* a-InGaZnO$_4$ (cooling rate 3 K/ps), In atom (bonded to 5 O; to 6 O without the defect; 3.93 Å from the defect) at an O vacancy holding two H (charge 0; as two H on metals; the missing O was bonded to 1 In, 1 Ga and 1 Zn; nearest metals Zn at 2.1 Å, In at 2.1 Å, Zn at 2.7 Å, Ga at 3.0 Å and Ga at 3.1 Å): r2SCAN (remark: not checked against measurements; a learned potential made the glass; with the core hole its sign may differ) initial-state In 1s binding-energy shift (relative to its element's mean in the defect-free film) 0.23 eV, initial-state In 1s binding-energy shift (relative to the same atom without the defect) 0.69 eV